DFT results

Crystal; Space group; Functional; ΔHf [eV/atom]; lab value
CdF₂; Pnma, no. 62; TM; -2.32; CdF2 (Fm-3m): formation enthalpy -700.4 kJ/mol, or -2.42 eV/atom (298 K, fluorine bomb calorimetry)
Ba₃Ti₂S₆; I4/mmm, no. 139; MACE-MPA-0 (machine-learned potential); -1.76; -